ZrO2, tetragonal, S.G. P42/nmc, cation sites 6.25% Si and 6.25% Ti, zero external stress, random alloy modelled by one Zr28Si2Ti2O64 SQS by r²SCAN+rVV10 (remark: the tetragonal cell is distorted, and is tetragonal only on average; the cell is held, and may deform if free) -> mean Born effective charge of Si 3.93 e, mean Born effective charge of Zr 5.43 e, mean Born effective charge of Ti 5.37 e, mean Born effective charge of O -2.66 e
wurtzite GaN with Gd on 16.7% of the cation sites, (0001) film at -3% biaxial strain, one quasi-random Ga40Gd8N48 cell by r²SCAN+rVV10 -> mean Born effective charge of Ga (perpendicular to c) 2.64 e, mean Born effective charge of Ga (along c) 2.79 e, mean Born effective charge of Gd (perpendicular to c) 3.29 e, mean Born effective charge of Gd (along c) 3.44 e, mean Born effective charge of N (perpendicular to c) -2.75 e, mean Born effective charge of N (along c) -2.90 e
SiO2 (amorphous, 4.1 surface OH per nm²), C atom (in C5H9N2, which has no bond to the surface; bonded to 3 H and N; one of 2 alike) of reacted 1,3-dimethylimidazol-2-ylidene (turned into C5H9N2 (with H from the slab, with no bond to the surface)), adsorbate coverage of 0.69 per nm² by r²SCAN on r²SCAN+rVV10 geometries (remark: one small patch, and a learned potential made the glass; the surface is metastable, as it has a lower form; other products may be lower) -> Bader charge of C (ground state) 0.34 e, Bader charge of C (with the core hole, counting its charge) -0.72 e, adsorbate's gain of Bader electrons with the core hole (which overstates the charge transfer) 0.07, range of the initial-state C 1s shifts over the like atoms (highest less lowest) 0.20 eV
rhombohedral GaInZnO4 in R3m, rhombohedral, substitutional Sc impurity at the Zn site (Sc_Zn) by r2SCAN -> distance from the Sc atom to its nearest neighbour, O (charge +1) 2.01 Å, displacement of the Sc atom from the lattice site (charge +1) 0.07 Å
clean W(110) vs. a-Si3N4, σ(NH2) = 4.3 nm⁻², σ(NH) = 4.3 nm⁻², initial uptake of dichlorobis(cyclopentadienyl)hafnium with no inhibitor, P_prec = 10 Pa by transition-state theory on optB88-vdW//r²SCAN+rVV10 (no better than guessing on published processes) (remark: r2SCAN+rVV10 missed its lab check on sticking probabilities; first steps on ideal surfaces, not a film's selectivity; one patch of a glass that a learned potential made; the reference surface relaxed to a lower form; the slab has a lower form; this approach missed its lab check on selectivity; uptake on W(110) may be too high) -> log10 of the uptake rate on W(110) over that on Si3N4 (150 °C) 6.1, log10 of the uptake rate on W(110) over that on Si3N4 (250 °C) 5.6, log10 of the uptake rate on W(110) over that on Si3N4 (350 °C) 5.6
Si(100)-(2×1):H with H–Si–Si–H dimers, adsorbed product of the step Si-H* + RuCp2 → Si-Ru(C5H5)* + CpH, adsorbate coverage of 0.85 per nm² by r²SCAN on r²SCAN+rVV10 geometries (remark: the product may have lower forms) -> shift of the vacuum level by the adsorbate (relative to the adsorbate-free surface) -0.67 eV
clean Mo(110), tetrakis(dimethylamido)titanium adsorbed, surface cell area 1.12 nm² by r²SCAN+rVV10 -> shortest distance from the molecule's Ti to the surface's Mo 2.85 Å, shortest distance from the molecule's N to the surface's Mo 2.23 Å, elongation of the molecule's most stretched Ti-N bond on adsorption 11 %, net Bader charge of the adsorbed molecule -0.58 e
the reaction AlH(CH3)2* → AlH(CH3)* + CH3* on Al/Sc-terminated Al3Sc(111) precovered with 16.4 Al per nm², 1.16 nm² cell by rev-vdW-DF2 (remark: this method missed its lab check on clean surfaces' barriers; the surface itself rearranges; an adsorbed state may be short-lived; counts from the reactant's rearranged layer) -> reverse activation barrier from the separately adsorbed products 0.69 eV
trigonal Nb2N in P-31m, trigonal, Mo impurity, chemical potentials bounded by the elemental phases or spontaneous vacancy formation, competing compounds not considered by r2SCAN (remark: not checked against measurements; a lower, disordered structure isn't counted; this route is in doubt) -> equilibrium activation energy of diffusion as an interstitial, from its most stable site (Nb-rich) 6.88 eV, equilibrium activation energy of diffusion as an interstitial, from its most stable site (N-rich) 8.46 eV
amorphous In-Ga-Zn oxide (In:Ga:Zn = 5:1:6), In atom (bonded to 5 O; 3.08 Å from the defect) at interstitial H (charge -1; as a hydroxyl; nearest metals In at 2.6 Å, In at 2.7 Å, In at 2.7 Å, Zn at 2.8 Å and Ga at 2.9 Å) by HSE06 on r²SCAN geometries (remark: such values missed their lab check, which had only other elements; a learned potential made the glass; metals trap two of the electrons, and in HSE06 such forms are almost never as stable as charge +1; includes a lasting rearrangement of the glass) -> quadrupole coupling C_Q of ¹¹⁵In 302 MHz
one Y atom on free-standing monolayer 1H-WS2 with two S vacancies, one in each face and as close as they can be by RPBE on r²SCAN+rVV10 geometries (remark: not checked against measurements) -> barrier to pass through the sheet from where it lands 5.77 eV
HfZrO4 in Pc, interstitial H next to interstitial O, polar orthorhombic phase, Hf and Zr in alternate (001) planes, charge +1, at a 3-fold site of O, C1 symmetry, local vibrational mode: the 3rd highest of 4, a bend or wag of H across its bond to O by PBEsol at r²SCAN's lattice -> harmonic wavenumber 910 cm-1
a 2-atom Mo cluster on bare β-Si3N4(0001), lowest heaped or upright form by r²SCAN+rVV10 (remark: an atom lies within the surface; the surface is metastable, as it has a lower form) -> shortest Mo-Mo distance within the cluster 2.07 Å, shortest distance to a surface N atom 2.32 Å, net Bader charge on the cluster 2.25 e, net Hirshfeld spin moment on the cluster 0.0 μB, adhesion energy against the free cluster frozen in this shape (positive if bound) 7.81 eV
C2H4* → CH2CH* + H* on Ir(111) precovered with 7.8 CH/nm², supercell area of 1.03 nm² by harmonic transition-state theory on rev-vdW-DF2 (remark: this method missed its lab check on clean surfaces' barriers) -> log10 of the forward rate constant in s⁻¹ (200 °C) 8.5, log10 of the forward rate constant in s⁻¹ (300 °C) 9.2, log10 of the forward rate constant in s⁻¹ (400 °C) 9.8, log10 of the backward rate constant in s⁻¹ (300 °C, per site at unit coverages) 8.7
SiI3N(C(CH3)(NCH(CH3)2))(CH(CH3)2)* dissociation on Si-terminated NiSi2(111) (forming SiI2N(C(CH3)(NCH(CH3)2))(CH(CH3)2)* + I*) by rev-vdW-DF2 (remark: this method missed its lab check; the barrier may be too low, as DFT didn't follow the whole path) -> energy of the transition state relative to the gas-phase reactant -0.06 eV
monoclinic HfO2, substitutional Ba impurity at the Hf site (Ba_Hf), charge state -2 by r2SCAN -> Bader charge of Hf (mean over 2 atoms 3.5 Å from the defect's centre) 2.63 e, Bader charge of O (one atom 3.5 Å from the defect's centre) -1.31 e, Bader charge of Hf (mean over 4 atoms 3.6 Å from the defect's centre) 2.63 e, Bader charge of O (one atom 4.7 Å from the defect's centre) -1.33 e